1. As₂S₂Se in R3m, at the lattice parameters of Sb₂S₂Se: r2SCAN+D3(BJ) theoretical E_gap 0.35 eV; vs experiment: unstrained As2S2Se (amorphous): optical gap 2.1 eV